DFT results

r2SCAN0 gives SiO2 (Cc) a computed energy gap of 8.50 eV. Experiment gives SiO2 (quartz, P3121) a band gap of 9.0 eV (approximate).

HSE06 gives K4AuI2Cl (P-1) a computed energy gap of 3.58 eV.